DFT results

r²SCAN+D4 predicts that rhombohedral CaHOF [No. 160] (-0.8% equibiaxial strain in (0001)) has a static dielectric constant of 5.1.
BLYP gives YAg5 [F-43m] (remark: without LO-TO splitting) a highest zone-center phonon of 236 cm-1.
OFR2 gives tetragonal La₂ScInO [No. 123] a volume of 23.1 Å³/atom.
PBEsol predicts that monoclinic NaCu₂Ag₃Cl₆ [No. 5] (remark: doubtful: the cell and its end members may not have kept one structure) has an energy of mixing from CuAgCl2 and NaAgCl2 in the P-4m2 structure of -2.19 meV/atom.